Computed values

When the band of the antisymmetric deformation of CH3 bonded to Ga (4 modes per cell) at the reacting site after the step Hf-O-H* + GaMe3 → Hf-O-GaMe2* + CH4 (earlier: HfCl4 binds at O-H and loses Cl as HCl, then H2O replaces the grafted group's Cl with OH, releasing HCl (three times)) on α-cristobalite SiO2(101) with 4.9 single silanols per nm² (1.6 nm² cell) is calculated with PBEsol (remark: such values missed their lab check in r2SCAN+rVV10; the product may have lower forms), the harmonic vibrational frequency (intensity-weighted average) is 1383 1/cm.